A neutral Al vacancy in YAu2Al3 [P6/mmm] (54-atom cell) was studied in vdW-DF2, where its density of states N(E) averaged over approximately E_F ± 0.4 eV equals 0.315 states/eV per atom.

The (100) surface of CoIn2 [Fddd] (7.7 Å film) was studied in PBEsol, where its specific surface energy equals 1.0 J/m^2.